Calculated properties

Q: What does r²SCAN give for cubic TaWMoRu intermetallic in F-43m?
A: The volume is 15.7 Å³/atom.